{"compound": "Rb4AuBrCl2", "space_group": "I4/mmm", "method": "DFT-HSE06", "theoretical band gap Eg [eV]": 4.2}
{"compound": "RbNiRuCl6", "space_group": "P312", "method": "r2SCAN+U+rVV10", "theoretical band gap Eg [eV]": 0.6}
{"compound": "CsLaCdSe3", "space_group": "Cmcm", "method": "r2SCAN+rVV10", "theoretical band gap Eg [eV]": 2.6}
{"compound": "PbCuScS3", "space_group": "Cmcm", "method": "DFT-HSE06", "theoretical band gap Eg [eV]": 2.0}
{"compound": "Ag4TiS4", "space_group": "I-42m", "method": "DFT-HSE06", "theoretical band gap Eg [eV]": 2.2}
{"compound": "Ca2Pd6Ge", "space_group": "C2/m", "method": "DFT-HSE06", "theoretical band gap Eg [eV]": 0.0}
{"compound": "C18H18Cu3N18Na2O6", "space_group": "P-1", "method": "DFT-HSE06", "theoretical band gap Eg [eV]": 2.1}
{"compound": "Dy3BeCrS7", "space_group": "P63", "method": "DFT-r2SCAN", "remark": "4f levels left out", "theoretical band gap Eg [eV]": 1.4}
{"compound": "Tl2InGaI4", "space_group": "P2/m", "method": "DFT-HSE06", "theoretical band gap Eg [eV]": 1.8}
{"compound": "Hf5NbMn6", "space_group": "Immm", "method": "DFT-r2SCAN", "theoretical band gap Eg [eV]": 0.0}
{"compound": "CaPd4In2Ga", "space_group": "R-3m", "method": "DFT-r2SCAN", "theoretical band gap Eg [eV]": 0.0}
{"compound": "Gd3YC2Te2", "space_group": "P3m1", "method": "DFT-HSE06", "theoretical band gap Eg [eV]": 0.0}
{"compound": "Cs3AlTe3", "space_group": "P21/c", "method": "DFT-HSE06", "theoretical band gap Eg [eV]": 3.1}
{"compound": "Cu5Mn2O2(PO4)4", "space_group": "C2", "method": "r2SCAN+U", "theoretical band gap Eg [eV]": 0.9}
{"compound": "SmPu2O6", "space_group": "P-3m1", "method": "DFT-r2SCAN", "remark": "4f levels left out", "theoretical band gap Eg [eV]": 0.0}
{"compound": "Sr3Fe3N5", "space_group": "P-1", "method": "DFT-HSE06", "theoretical band gap Eg [eV]": 2.1}
{"compound": "Ba3Pd3Pt", "space_group": "C2/m", "method": "DFT-r2SCAN", "theoretical band gap Eg [eV]": 0.0}
{"compound": "Zn4MnSe5", "space_group": "P3m1", "method": "DFT-HSE06", "theoretical band gap Eg [eV]": 2.3}
{"compound": "FePd4Zn", "space_group": "P4/mmm", "method": "DFT-r2SCAN", "theoretical band gap Eg [eV]": 0.0}
{"compound": "Y2Fe15Al2", "space_group": "R-3m", "method": "DFT-r2SCAN", "theoretical band gap Eg [eV]": 0.0}
{"compound": "Mn2FeSe4", "space_group": "C2/m", "method": "DFT-HSE06", "theoretical band gap Eg [eV]": 0.0}
{"compound": "Na3YF8", "space_group": "Immm", "method": "DFT-HSE06", "theoretical band gap Eg [eV]": 0.0}
{"compound": "Ag2Pd(NO2)4", "space_group": "P21/c", "method": "DFT-HSE06", "theoretical band gap Eg [eV]": 3.5}
{"compound": "BaNi2Sc8O15", "space_group": "Cmc21", "method": "DFT-HSE06", "theoretical band gap Eg [eV]": 5.3}
{"compound": "KTaO3", "space_group": "Pm-3m", "method": "DFT-HSE06", "theoretical band gap Eg [eV]": 3.6, "lab value": "band gap = 3.5 eV (perovskite)"}
{"compound": "Na3SmMn3O3(AsO4)3", "space_group": "P63/m", "method": "DFT-HSE06", "remark": "4f levels left out", "theoretical band gap Eg [eV]": 3.1}
{"compound": "Ba6PdP2N", "space_group": "P21/c", "method": "DFT-HSE06", "theoretical band gap Eg [eV]": 0.0}
{"compound": "Mg(HF)2(AsF6)2", "space_group": "P-1", "method": "DFT-HSE06", "theoretical band gap Eg [eV]": 8.0}
{"compound": "Bi3O4F", "space_group": "P2/c", "method": "DFT-HSE06", "theoretical band gap Eg [eV]": 3.4}
{"compound": "Tl4SiSe4", "space_group": "C2/c", "method": "DFT-HSE06", "theoretical band gap Eg [eV]": 1.7, "lab value": "Tl4SiSe4 (phase not stated): band gap = 1.7 eV"}
{"compound": "Rb2Np2S5", "space_group": "Cmce", "method": "DFT-HSE06", "theoretical band gap Eg [eV]": 0.7}
{"compound": "TlHfH2Cl8", "space_group": "C2/m", "method": "r2SCAN+rVV10", "theoretical band gap Eg [eV]": 0.0}